First-principles data

Formula & Space group & Theory & Formation energy from the elements [eV/atom] & experimental value \\
\hline
V$_{5}$Ge$_{3}$ & I4/mcm, tetragonal & r2SCAN+rVV10 & -0.44 & formation enthalpy = -331.8 kJ/mol (tetragonal, 298 K) \\